Calculations on ScBiS3 (R3c) (+1.6% uniaxial strain along [1-100]) with r2SCANh yield a calculated direct band gap of 2.509 eV, a strain-induced change in total energy of 1.209 meV per atom and a uniaxial stress (tension positive) of 1.008 GPa.

Calculations on SrAuCuSi2 (I-4m2) ([001] axis strained uniaxially by -0.8%) with LDA yield a near-Fermi-level density of states (DOS, window half-width ≈ 0.2 eV) of 0.317 states/eV per atom.

With HSE06, we obtain for Na2TlCl3 (Immm) a CBM effective mass of 0.79 m₀.

With PBEsol, we obtain for La2PtCuGe2 (P-6m2) a ΔEf of -0.86 eV/atom.

With mBJ, we obtain for RbAlC2O6 (R-3) (on the lattice of KAlC2O6) a calculated bandgap energy of 6.97 eV.

Calculations on CsK2BiF6 (R3) (at 3 GPa) with PBEsol yield a V/N of 19.3 Å³ per atom.

With PBEsol, we obtain for Ca2Zr3O8 (C2/m) an isotropic shear modulus μ (Hill approximation) of 50.81 GPa, an E_Hill of 133.6 GPa, a Poisson's ratio (Hill) of 0.315, a polycrystalline longitudinal elastic wave velocity vl of 6.556 km s⁻¹ and a transverse elastic wave velocity in the polycrystal of 3.410 km s⁻¹.

Calculations on Li2CuAsS4 (I-42m) with SCAN+rVV10 yield a ΔEf of -0.77 eV/atom.

Calculations on MgCdSn2P2As2 (P1) (+1.5% uniaxial strain along [100]) with HSE06 yield a lowest zone-center optical phonon frequency (negative if imaginary) of 63.50 1/cm.

Calculations on W4Nb3 (R-3m) with PBEsol (remark: without LO-TO splitting) yield a top zone-centre optical mode of 245 1/cm.

Calculations on SnPtS2TeSe (C2/m) (+2.4% uniaxial strain along [010]) with r2SCAN+D3(BJ) yield a strain-induced change in total energy of 4.308 meV per atom and a uniaxial stress (tension positive) of 2.401 GPa.

Calculations on ordered MnS0.4Te0.6 (R3m) with HSEsol (remark: not the ground state) yield a largest atomic spin magnetic moment of 4.659 μ_B.